{"formula": "clean Mo(110)", "case": "reaction Mo(PhEt)2 → Mo(PhEt)* + PhEt* (Mo(PhEt)2 = bis(ethylbenzene)molybdenum) at a full inhibitor layer of acetylacetone (enol) (bound by Hacac → C5H7O2* + ½ H2; 3.3 per nm²), lateral cell area: 1.54 nm²", "xc": "rev-vdW-DF2//r2SCAN+rVV10", "remark": "not checked against measurements; a structure isn't fully relaxed; from a constrained structure, not a true saddle; its electronic state is in doubt; the inhibitors move aside, over an unknown barrier", "energy of the transition state with respect to the separated reactants [eV]": 8.38, "activation barrier relative to the adsorbed state [eV]": 9.02, "change in transition-state energy due to the inhibitor (inhibited − uninhibited, most favorable site on each) [eV]": 11.28}
{"formula": "TaCl4⁻ + F dissociation channel of electron attachment to an isolated TaFCl4 molecule", "xc": "PBE0-D3(BJ)//ωB97X-D3(BJ)", "remark": "not checked against measurements; a ground state's spin is unsure", "thermochemical threshold Eth(0 K) [eV]": 3.45}
{"formula": "a-InGaZnO (In:Ga:Zn = 1:3:6)", "case": "Ga atom (bonded to 4 O; 3.20 Å from the defect) at an O vacancy holding one H (charge +1; as H on metal; the missing O was bonded to 1 In, 2 Ga and 1 Zn; nearest metals Ga at 1.8 Å, Zn at 1.9 Å, In at 2.6 Å, Ga at 2.9 Å and Ga at 3.3 Å)", "xc": "r²SCAN", "remark": "not checked against measurements; a learned potential made the glass; includes a lasting rearrangement of the glass; without the cell's charged background, about 0.2 eV higher per unit of positive charge; with the core hole its sign may differ", "Ga 1s binding energy shift in the initial-state approximation, relative to the Ga mean in the pristine film [eV]": -0.11, "Ga 1s binding energy shift in the initial-state approximation, relative to the same atom without the defect [eV]": -0.31}
{"formula": "N vacancy with added O near the interface of Al2O3 on GaN(0001)", "case": "1.5 Å deep in GaN, interface 1, Ga-face (0001) GaN/Al2O3", "xc": "HISS", "remark": "one site in one model; the defect moves or rebonds away from this site; includes a wider rearrangement of the stack; not checked against measurements", "passivation reaction energy Er (products minus reactants) using O2 molecules as the reference, with the Fermi level halfway between the GaN band edges [eV]": -4.34, "passivation reaction energy (negative if exothermic) from H2O, releasing H2 (Fermi level at mid-gap of GaN) [eV]": -1.58}
{"formula": "Si(111), with one H on each top Si atom", "case": "etch step (*Si)GeHF2 + HCl(g) → *SiH + GeHClF2(g) (HCl breaking the last Ge-Si back bond), 1.15 nm² cell", "xc": "HSE06-D3(BJ)//r2SCAN+rVV10", "remark": "its k-points omit Γ, so the gap may be too wide", "position of the slab's lowest empty electronic level after the step and loss of any gaseous product (vacuum level set to zero) [eV]": -3.42}
{"formula": "gaseous RuMe4", "case": "name: tetramethylruthenium", "xc": "ωB97M-V//ωB97X-D3(BJ)", "energy change of the cation on relaxation from the neutral geometry [eV]": -0.07}
{"formula": "gaseous SnS2⁻", "case": "doublet, anion of: tin disulfide", "xc": "ωB97X-D3(BJ)", "vibrational wavenumber in the harmonic approximation (mode 1 out of 3, lowest first) [cm⁻¹]": 124, "vibrational wavenumber in the harmonic approximation (mode 2 out of 3, lowest first) [cm⁻¹]": 407, "vibrational wavenumber in the harmonic approximation (mode 3 out of 3, lowest first) [cm⁻¹]": 435}
{"formula": "α-quartz silicon dioxide", "sg": "P3221", "case": "iron on the silicon site", "xc": "HSE", "remark": "this method missed its lab check on levels", "PL FWHM (300 K, electron capture, initial charge 0) [eV]": 0.94}
{"formula": "nitrided SiO2 on the (0001) and (000-1) faces of 4H-SiC", "case": "Si atom (bonded to 2 O at 1.65 to 1.66 Å, 1 N at 1.78 Å and 1 Si at 2.43 Å; 1.5 Å from the defect's centre; 2.4 Å into the amorphous SiO2 from the interface at the Si face (0001) of 4H-SiC) at an O vacancy (charge 0; 2.0 Å into the amorphous SiO2 from the interface at the Si face (0001) of 4H-SiC) in a stack", "xc": "r2SCAN ΔSCF on HSE06 geometries", "remark": "atoms' shifts narrowly missed their lab check; one small model of the interface; the frozen core made Si's shifts 12% too large in test molecules", "Si 2p core-level shift relative to the same atom in the defect-free structure [eV]": -0.86}
{"formula": "the reaction SiH3F* → SiH2F* + H* on Si-terminated NbSi2(10-12)", "xc": "harmonic transition-state theory on rev-vdW-DF2", "remark": "this method missed its lab check on barriers", "log10 of the forward rate constant in s⁻¹ at 200 °C": 13.0, "log10 of the forward rate constant in s⁻¹ at 300 °C": 13.1, "log10 of the forward rate constant in s⁻¹ at 400 °C": 13.1, "base-10 logarithm of the per-site reverse rate constant in s⁻¹ at 300 °C and unit coverages": 9.9, "log10 of the probability of reaction per surface impingement from the gas at 300 °C": 0.0}
{"formula": "clean cubic TaN(100) in a distorted geometry", "case": "N atom (in C6H15NSi; bonded to 2 C and Si, and to Ta of the surface) of reacted SiH3(NiPr2) (split into C6H16NSi (on N and Ta) and H (on Ta)), surface coverage 0.65 nm⁻²", "xc": "r2SCAN ΔSCF on r2SCAN+rVV10 geometries", "remark": "its lab check passed, but had no case like this; the thin slab distorts; the surface is metastable, as it has a lower form; the slab is probably too thin, so it may be 0.4 eV off; other products may be lower", "BE(N 1s) relative to the Fermi edge with single-line experimental calibration [eV]": 399.10, "N 1s relative binding energy (substrate line set to zero) [eV]": 0.68, "initial-state term of ΔEB(N 1s) relative to the substrate line [eV]": -0.48, "screening component of the substrate-referenced nitrogen 1s binding-energy shift [eV]": 1.16}
{"formula": "amorphous Ga2O3 (a-Ga2O3)", "case": "O atom (bonded to 3 Ga; 2.90 Å from the defect) at an O vacancy (charge +2; the missing O was bonded to 4 Ga; nearest metals Ga at 1.9 Å, Ga at 2.1 Å, Ga at 2.4 Å, Ga at 2.6 Å and Ga at 3.1 Å)", "xc": "r²SCAN", "remark": "such values missed their lab check; a learned potential made the glass", "¹⁷O quadrupolar coupling constant C_Q [MHz]": 4.88, "electric-field-gradient (EFG) asymmetry η": 0.28}